Simulation summary

initially bare Mo(110), then modified (added H: 1.2 per nm²), recoil ejection of Mo from the surface, kick along the outward normal to the Mo atom, which has 10 Mo-Mo and 1 Mo-H bonds to the surface and lies 1.11 Å below the highest atom, 0.84 nm² cell at 0 K
functional: r²SCAN molecular dynamics
remark: this method missed its lab check on differences between elements' cohesive energies; it passes close to another atom; from the kinematics of one elastic head-on hit from behind, so not a sputtering threshold
lowest helium ion kinetic energy that can impart the threshold recoil: 49.8 eV
lowest neon ion kinetic energy that can impart the threshold recoil: 13.3 eV
lowest argon ion kinetic energy that can impart the threshold recoil: 9.22 eV
lowest krypton ion kinetic energy that can impart the threshold recoil: 7.69 eV
lowest xenon ion kinetic energy that can impart the threshold recoil: 7.84 eV
electron beam energy at the knock-on threshold: 266 keV